Simulation summary

CsLuCl₂Br₂ (R3m), 1.5 GPa by DFT-PBEsol (remark: doubtful) -> electron band mass 1.36 m₀
C₅H₄N₂O₂ (P2₁/m), uniaxial strain ∥ [010]: -2% by r2SCAN+D3(BJ) (remark: doubtful) -> electron band mass 3.01 m₀
SrGeS₂ (P4/mmm) by LDA (VWN) -> electron band mass 0.16 m₀
GeSb2Te4, sheet by DFT-PBEsol -> electron band mass 0.09 m₀
BaGe₃O₄ (P6̄2c), +2.4% biaxial strain in (101̄0), no Poisson relaxation by DFT-PBEsol -> electron band mass 0.45 m₀
Ba₃As₂S₈ (P3̄m1), biaxially strained by -1.5% in the (0001) plane by DFT (r2SCAN) -> electron band mass 0.38 m₀
tetragonal PbO, under +6.75% shear between [100] and [001] by HISS -> electron band mass 0.34 m₀
BaTiS₄ (C2/c), +2% biaxial strain in (100), no Poisson relaxation by WC -> electron band mass 2.78 m₀
CsAsCl₆ (F4̄3m), fixed CsVCl₆ cell by hybrid DFT (HSE06) -> electron band mass 0.83 m₀
MgCdSe2 (Amm2) by r2SCAN-L -> electron band mass 0.19 m₀
Ba2Ca2Sb2Se (I4/mmm) by WC -> electron band mass 0.21 m₀
rhombohedral Lu₆MoO₁₂ (R3̄) by DFT (r2SCAN) (remark: doubtful) -> electron band mass 4.54 m₀
Y₂SiWO₈ (I4̄) by hybrid DFT (HSE06) -> electron band mass 2.06 m₀
beta-quartz GeO₂ by DFT (LDA) -> electron band mass 0.59 m₀
CuV₂O₆ (Amm2) by DFT-PBEsol (remark: doubtful) -> electron band mass 4.85 m₀
La₂CF₂ (R3̄m) by r2SCAN+D3(BJ) (remark: doubtful: two programs disagree under rev-vdW-DF2) -> electron band mass 0.57 m₀
BaC₂ (C2/m), fixed CaC₂ cell by DFT (r2SCAN) (remark: doubtful) -> electron band mass 0.39 m₀
Mg2Pb2S3Se (Cmm2) by GAM -> electron band mass 0.52 m₀
LiVRhTl (F4̄3m) by DFT-PBEsol -> electron band mass 0.61 m₀
Cd₃Hg₂Se₄Te (R3m) by HISS+SOC -> electron band mass 0.06 m₀
Ga₅P₂AsSb₂ (I4̄m2), biaxially strained by -2% in the (001) plane by DFT (r2SCAN) -> electron band mass 0.08 m₀
InAl4P4As (Imm2) by DFT (r2SCAN) (remark: doubtful) -> electron band mass 0.38 m₀
BaSiN₂ (I4̄2d) by DFT (r2SCAN) (remark: doubtful: two programs disagree under PBEsol) -> electron band mass 0.77 m₀
Rb3AlF6 (I4/m) by rev-vdW-DF2 -> electron band mass 0.48 m₀